{"formula": "stepped Rh(100) with a close-packed step and a single Rh adatom", "xc": "PBEsol", "remark": "the same calculation in r2SCAN+rVV10 missed its lab check on metal adatoms", "adatom binding energy at the foot of the step, relative to the free atom (negative if bound) [eV]": -6.296}
{"formula": "single Cu adatom at an In-substituted B-type step of Cu(111), with every second edge atom replaced by In", "xc": "RPBE", "remark": "the same calculation in r2SCAN+rVV10 missed its lab check on metal adatoms; the adatom is metastable, as it's lower once it enters or rearranges the surface; the added element's arrangement is assumed", "adatom binding energy at the foot of the step, relative to the free atom (negative if bound) [eV]": -2.774}
{"formula": "single ruthenium adatom at a B step with a triangular microfacet on Ru(0001), with Cu in every third edge site", "xc": "RPBE", "remark": "the same calculation in r2SCAN+rVV10 missed its lab check on metal adatoms; functionals disagree on its spin; the added element's arrangement is assumed", "adatom binding energy at the foot of the step, relative to the free atom (negative if bound) [eV]": -5.154}
{"formula": "lone iridium adatom at an A step on Ir(111) whose edge has magnesium in every second site", "xc": "PBEsol", "remark": "the same calculation in r2SCAN+rVV10 missed its lab check on metal adatoms; the adatom is metastable, as it's lower once it enters or rearranges the surface; the added element's arrangement is assumed", "adatom binding energy at the foot of the step, relative to the free atom (negative if bound) [eV]": -7.692}
{"formula": "a single Ag adatom at a B step (with a triangular microfacet) of Co(0001)", "xc": "RPBE", "remark": "the same calculation in r2SCAN+rVV10 missed its lab check on metal adatoms", "adatom binding energy at the foot of the step, relative to the free atom (negative if bound) [eV]": -2.217}
{"formula": "one adsorbed Ag atom at an A-type step (square, {100}-like step face) on Ag(111)", "xc": "r²SCAN+rVV10", "remark": "this method missed its lab check on metal adatoms", "adatom binding energy at the foot of the step, relative to the free atom (negative if bound) [eV]": -2.943}
{"formula": "one adsorbed Mo atom at a step along the close-packed direction of Mo(110) with an alternating Mo–Ni edge", "xc": "PBEsol", "remark": "the same calculation in r2SCAN+rVV10 missed its lab check on metal adatoms; the adatom is metastable, as it's lower once it enters or rearranges the surface; the added element's arrangement is assumed", "adatom binding energy at the foot of the step, relative to the free atom (negative if bound) [eV]": -6.550}
{"formula": "single Al adatom at an Si-substituted B-type step of Al(111), with every second edge atom replaced by Si", "xc": "RPBE", "remark": "the same calculation in r2SCAN+rVV10 missed its lab check on metal adatoms; the added element's arrangement is assumed", "adatom binding energy at the foot of the step, relative to the free atom (negative if bound) [eV]": -2.917}
{"formula": "a single Ru adatom at a B step (with a triangular microfacet) of Pt(111)", "xc": "r²SCAN+rVV10", "remark": "this method missed its lab check on metal adatoms; the slab's magnetism may be an artefact", "adatom binding energy at the foot of the step, relative to the free atom (negative if bound) [eV]": -5.619}